rhodium aluminide (#166), keeping the CoAl lattice
functional: DFT (PBEsol)
bulk modulus: 352 GPa